DFT results

According to r2SCAN meta-GGA, In4GeS4 [Pa-3] (at 600 K) has a median free path (heat carriers) of 120 nm, a median speed (heat carriers) of 2.0 km/s and a median lifetime (heat carriers) of 46 ps.
According to r2SCAN+U, MgVO3 [Cmcm] (at 300 K) has a median free path (heat carriers) of 66 nm, a median speed (heat carriers) of 4.1 km/s and a median lifetime (heat carriers) of 14 ps.
According to r2SCAN+rVV10, CsErZnTe3 [Cmcm] (at 300 K) has a median free path (heat carriers) of 17 nm, a median speed (heat carriers) of 1.4 km/s and a median lifetime (heat carriers) of 12 ps.
According to r2SCAN+U, FrNiCoF6 [Imma] (at 300 K) has a median free path (heat carriers) of 2.5 nm, a median speed (heat carriers) of 1.7 km/s and a median lifetime (heat carriers) of 1.3 ps.
According to r2SCAN+rVV10, Al2Si4O10(O2) [P-1] (at 600 K) has a median free path (heat carriers) of 14 nm, a median speed (heat carriers) of 4.1 km/s and a median lifetime (heat carriers) of 2.7 ps.
According to r2SCAN+U, Ba3Mn2O6 [I4/mmm] (at 300 K) has a median free path (heat carriers) of 21 nm, a median speed (heat carriers) of 2.7 km/s and a median lifetime (heat carriers) of 6.9 ps.
At the r2SCAN meta-GGA level, Bi2CuPtO6 [P21/c] (at 600 K) shows a median free path (heat carriers) of 21 nm, a median speed (heat carriers) of 2.1 km/s and a median lifetime (heat carriers) of 9.2 ps.
At the r2SCAN+rVV10 level, NdSe2 [P21/c] (at 300 K) shows a median free path (heat carriers) of 19 nm, a median speed (heat carriers) of 2.1 km/s and a median lifetime (heat carriers) of 8.1 ps.
At the r2SCAN+rVV10 level, BaGdCuSe3 [Cmcm] (at 300 K) shows a median free path (heat carriers) of 22 nm, a median speed (heat carriers) of 1.8 km/s and a median lifetime (heat carriers) of 12 ps.
According to r2SCAN meta-GGA, SrLa2Ta2N6 [I4/mmm] (at 300 K) has a median free path (heat carriers) of 14 nm, a median speed (heat carriers) of 2.8 km/s and a median lifetime (heat carriers) of 6.7 ps.
According to r2SCAN meta-GGA, Sc2IrO6 [P4_2/mnm] (at 600 K) has a median free path (heat carriers) of 27 nm, a median speed (heat carriers) of 3.5 km/s and a median lifetime (heat carriers) of 6.6 ps.
According to r2SCAN+rVV10, Ge2O3 [R-3] (at 600 K) has a median free path (heat carriers) of 73 nm, a median speed (heat carriers) of 3.7 km/s and a median lifetime (heat carriers) of 21 ps.
According to r2SCAN meta-GGA, Sc2In4O9 [P-3c1] (at 600 K) has a median free path (heat carriers) of 47 nm, a median speed (heat carriers) of 3.2 km/s and a median lifetime (heat carriers) of 11 ps.
According to r2SCAN+rVV10, KNdS2 [R-3m] (at 600 K) has a median free path (heat carriers) of 10 nm, a median speed (heat carriers) of 2.3 km/s and a median lifetime (heat carriers) of 4.5 ps.
At the r2SCAN+U level, Ba2La2CoTe2O12 [R-3] (at 600 K) shows a median free path (heat carriers) of 15 nm, a median speed (heat carriers) of 2.6 km/s and a median lifetime (heat carriers) of 5.1 ps.
According to r2SCAN meta-GGA, Li3P7 (trilithium heptaphosphide) [P2_12_12_1] (at 300 K) has a median free path (heat carriers) of 16 nm, a median speed (heat carriers) of 2.2 km/s and a median lifetime (heat carriers) of 6.7 ps.